- Ga4C in P-43m, #215: LDA energy of formation 0.55 eV per atom